Calculated properties

* MoF6* + SiI3* → MoF5* + SiFI3* on the Mo/Si-terminated tetragonal MoSi2(110) surface: harmonic transition-state theory on optB88-vdW//rev-vdW-DF2 (remark: the same calculation in rev-vdW-DF2 missed its lab check on barriers; the path may rise further; only an estimate, as no saddle converged) base-10 logarithm of the per-site forward rate constant in s⁻¹ at 200 °C and unit coverages 8.5, base-10 logarithm of the per-site forward rate constant in s⁻¹ at 300 °C and unit coverages 9.3, base-10 logarithm of the per-site forward rate constant in s⁻¹ at 400 °C and unit coverages 9.9, 300 °C reverse rate constant per site at unit coverages, log10(k/s⁻¹) -6.6
* Ir(cyclo[C(CHCH3)CHCHCHCH])(chd)* dissociation on Ir(111) (forming Ir(chd)* + cyclo[C(CHCH3)CHCHCHCH]*), chd: 1,3-cyclohexadiene: harmonic transition-state theory on r2SCAN+rVV10//rev-vdW-DF2 (remark: the same calculation in rev-vdW-DF2 missed its lab check on barriers; an adsorbate's ring lies on the surface, and has nearly left its metal) log10(k1/s⁻¹), forward step, T = 200 °C 7.5, log10(k1/s⁻¹), forward step, T = 300 °C 8.7, log10(k1/s⁻¹), forward step, T = 400 °C 9.5
* the reaction NH2* + O* → NH* + OH* on Rh(100): harmonic transition-state theory on r2SCAN+rVV10//rev-vdW-DF2 (remark: the same calculation in rev-vdW-DF2 missed its lab check on barriers; the barrier may be too low, as DFT didn't follow the whole path) base-10 logarithm of the per-site forward rate constant in s⁻¹ at 200 °C and unit coverages 7.0, base-10 logarithm of the per-site forward rate constant in s⁻¹ at 300 °C and unit coverages 7.9, base-10 logarithm of the per-site forward rate constant in s⁻¹ at 400 °C and unit coverages 8.5, 300 °C reverse rate constant per site at unit coverages, log10(k/s⁻¹) 5.9
* *CH2CHNCH2 → *CH2CHNCH + *H on NiAl(100) (Al-terminated): harmonic transition-state theory on r2SCAN+rVV10//rev-vdW-DF2 (remark: the same calculation in rev-vdW-DF2 missed its lab check on barriers) log10(k1/s⁻¹), forward step, T = 200 °C 3.2, log10(k1/s⁻¹), forward step, T = 300 °C 4.9, log10(k1/s⁻¹), forward step, T = 400 °C 6.2, 300 °C reverse rate constant per site at unit coverages, log10(k/s⁻¹) 7.0, log10 of the reactive sticking coefficient at 300 °C 0.0